Simulation summary

the reaction RhCl(PF3)2* → Rh(PF3)2* + Cl* on Rh(100) / RPBE//rev-vdW-DF2 (remark: it probably has a faster way to split) / transition-state energy referenced to the vapor-phase reactant: -1.90 eV
reaction Si2H6* → 2 SiH3* on Ru(10-15) precovered with 2.4 Me-amd per nm², 1.69 nm² cell, Me-amd: N,N'-dimethylacetamidinate / RPBE//rev-vdW-DF2 (remark: the barrier may be far too high, as the path may not begin at the reactant's lowest pose; any barrier to entering the layer is left out; only an estimate, as no saddle converged) / transition-state energy referenced to the vapor-phase reactant: -1.16 eV
surface CoH(PF3)4 splitting into CoH(PF3)3 and PF3, all adsorbed, on Co/Si-terminated CoSi(100) precovered with 2.6 PF3 per nm², 1.56 nm² cell / optB88-vdW//rev-vdW-DF2 (remark: the same calculation in rev-vdW-DF2 missed its lab check on clean surfaces' barriers; any barrier to entering the layer is left out; an earlier saddle may be higher) / transition-state energy referenced to the vapor-phase reactant: -1.08 eV
reaction MoH2Cp2* → MoH2(cyclo[CCHCHCHCH])(Cp)* + H* on Si-terminated tetragonal MoSi2(112) precovered with 6.1 Cl per nm², 1.65 nm² cell / RPBE//rev-vdW-DF2 (remark: the surface itself rearranges; the layer rearranges into a higher form than its reference, and a lower one may exist; the search may have missed a lower arrangement of the layer; may include a further rebuilding of the surface) / transition-state energy referenced to the vapor-phase reactant: 3.91 eV
CH3OH* decomposition to CH3O* and H* on the (110) face of molybdenum carrying 2.3 acetylacetonate groups per square nanometer, 1.75 nm² cell, acac: acetylacetonate / rev-vdW-DF2 (remark: this method missed its lab check on clean surfaces' barriers; the layer has a lower arrangement that the search missed; the barrier may be too high, as the path starts above the reactants' lowest state; any barrier to entering the layer is left out) / transition-state energy referenced to the vapor-phase reactant: -0.30 eV
dissociation of adsorbed Co(CO)3(NO) into adsorbed Co(CO)3 and NO on Si-terminated CoSi2(111) with 5.4 preadsorbed Co atoms per nm², 1.12 nm² cell / r²SCAN+rVV10//rev-vdW-DF2 (remark: the same calculation in rev-vdW-DF2 missed its lab check on clean surfaces' barriers) / transition-state energy referenced to the vapor-phase reactant: -2.30 eV
reaction IrCp(CO)2* → IrCp(CO)* + CO* on Ir(111) precovered with 1.2 (Cp) per nm², 1.61 nm² cell / optB88-vdW//rev-vdW-DF2 (remark: the same calculation in rev-vdW-DF2 missed its lab check on clean surfaces' barriers) / transition-state energy referenced to the vapor-phase reactant: -2.89 eV
reaction Hf(CH3O)(MeCp)2(CH3)* → Hf(CH3O)(MeCp)(CH3)* + (MeCp)* on Si-terminated HfSi(210) (axes b < c < a) / RPBE//rev-vdW-DF2 (remark: DFT didn't follow the whole path) / transition-state energy referenced to the vapor-phase reactant: 1.30 eV
the reaction Ni(dmap)2* → Ni(dmap)* + dmap* on Ni/Si-terminated NiSi(111) precovered with 3.9 CH3 per nm², 1.54 nm² cell, dmap: 1-dimethylamino-2-propoxide / r²SCAN+rVV10//rev-vdW-DF2 (remark: the same calculation in rev-vdW-DF2 missed its lab check on clean surfaces' barriers; the barrier may be far too high, as the path may not begin at the reactant's lowest pose; the saddle has no imaginary mode on a rigid slab; the layer rearranges into a higher form than its reference, and a lower one may exist; DFT didn't follow the whole path) / transition-state energy referenced to the vapor-phase reactant: -0.40 eV
reaction Al(iPr-amd)(C2H5)2* → Al(iPr-amd)(C2H5)* + C2H5* on Al-terminated Ni2Al3(10-11), iPr-amd: N,N'-diisopropylacetamidinate / RPBE//rev-vdW-DF2 / transition-state energy referenced to the vapor-phase reactant: 1.80 eV
SiHCl3* dissociation into SiHCl2* and Cl* on the Si-terminated (112) surface of tetragonal WSi2 with 6.4 preadsorbed Br atoms per nm², 1.24 nm² cell / r²SCAN+rVV10//rev-vdW-DF2 (remark: the same calculation in rev-vdW-DF2 missed its lab check on clean surfaces' barriers; the layer has a lower arrangement that the search missed; the barrier may be too high, as the path starts above the reactants' lowest state; the surface itself rearranges; the layer rearranges into a higher form than its reference, and a lower one may exist) / transition-state energy referenced to the vapor-phase reactant: 1.82 eV / transition-state energy relative to that on the clean surface, both referenced to the gas phase: 1.61 eV
surface reaction SiCl3OCH(CH3)2* → CH3CH(CH3)O* + SiCl3* on C54 TiSi2(131) (Si/Ti termination, a < b < c setting) / RPBE//rev-vdW-DF2 (remark: the path may rise further; a lower path, on which other bonds change too, may exist; only an estimate, as no saddle converged; further bonds break past the saddle) / transition-state energy referenced to the vapor-phase reactant: 1.23 eV
elementary step Si3H8* → SiH3SiHSiH3* + H* on δ-phase Ni2Si(100) in the b < a < c axis setting (Ni termination) with Si pre-adsorbed at 13.4 per nm², 1.05 nm² cell / RPBE//rev-vdW-DF2 / transition-state energy referenced to the vapor-phase reactant: 0.84 eV
step Al(Me-amd)I2_ads → Al(Me-amd)I_ads + I_ads over Al/Ir-terminated IrAl(110), Me-amd: N,N'-dimethylacetamidinate / optB88-vdW//rev-vdW-DF2 (remark: the same calculation in rev-vdW-DF2 missed its lab check; the barrier may be too low, as DFT didn't follow the whole path) / transition-state energy referenced to the vapor-phase reactant: -2.50 eV
NiCl2(ad) → NiCl(ad) + Cl(ad) on Al/Ni-terminated NiAl(110) precovered with 22.4 × 10¹⁴ Ni atoms/cm², 0.94 nm² cell / rev-vdW-DF2 (remark: this method missed its lab check on clean surfaces' barriers; the saddle has no imaginary mode on a rigid slab; the surface itself rearranges; the program warned about an electronic state; the layer rearranges into a higher form than its reference, and a lower one may exist; the saddle is mainly another motion than the bond's breaking) / transition-state energy referenced to the vapor-phase reactant: -3.75 eV / transition-state energy relative to that on the clean surface, both referenced to the gas phase: -0.88 eV
the reaction Al(CH3)3* → Al(CH3)2* + CH3* on Al/Co-terminated CoAl(110) precovered with 6.6 Cl per nm², 0.91 nm² cell / r²SCAN+rVV10//rev-vdW-DF2 (remark: the same calculation in rev-vdW-DF2 missed its lab check on clean surfaces' barriers; the saddle has no imaginary mode on a rigid slab; the energy of spin polarization is rev-vdW-DF2's; the layer rearranges into a higher form than its reference, and a lower one may exist; any barrier to entering the layer is left out; the slab's lower magnetic state isn't used; DFT didn't follow the whole path) / transition-state energy referenced to the vapor-phase reactant: -0.42 eV
reaction Ti(N(CH3)2)2Cl2* → Ti(N(CH3)2)Cl2* + N(CH3)2* on Al-terminated γ-TiAl(110) precovered with 7.3 Cl per nm², 1.37 nm² cell / rev-vdW-DF2 (remark: this method missed its lab check on clean surfaces' barriers; the layer has a lower arrangement that the search missed; the surface itself rearranges; counts from the reactant's rearranged layer; the top may be too high, as its layer is in a higher form than the reactant's; the search may have missed a lower arrangement of the layer; may include a further rebuilding of the surface; the layer is metastable; any barrier to entering the layer is left out) / transition-state energy referenced to the vapor-phase reactant: -0.07 eV
the reaction Al(C2H5)2(Cp)* → Al(C2H5)2* + (Cp)* on Al/Cu-terminated η2-CuAl(001) (axes b < c < a) / r²SCAN+rVV10//rev-vdW-DF2 (remark: the same calculation in rev-vdW-DF2 missed its lab check) / transition-state energy referenced to the vapor-phase reactant: -1.47 eV
SiH3Cl* → SiH2Cl* + H* elementary reaction on Si-terminated PtSi ((011) facet, axes b < a < c) with an Pt precoverage of 17.7 per nm², 1.58 nm² cell / rev-vdW-DF2 (remark: this method missed its lab check on clean surfaces' barriers; the path may rise further; only an estimate, as no saddle converged; further bonds break past the saddle; the top lies below the separated reactants or products) / transition-state energy referenced to the vapor-phase reactant: -0.62 eV
reaction Cu(acac)2* → Cu(CH3C(O)CHC(CH2)O)(acac)* + H* on Al-terminated θ-CuAl2(001) precovered with 1.6 CH3CH(CH2)CH3 per nm², 1.83 nm² cell, acac: acetylacetonate / r²SCAN+rVV10//rev-vdW-DF2 (remark: the same calculation in rev-vdW-DF2 missed its lab check on clean surfaces' barriers; the surface itself rearranges; counts from the reactant's rearranged layer) / transition-state energy referenced to the vapor-phase reactant: -3.90 eV